1. orthorhombic Ag1 In1 Se1 Te1 [I2_12_12_1]: r2SCAN+D4 computed band gap 0.49 eV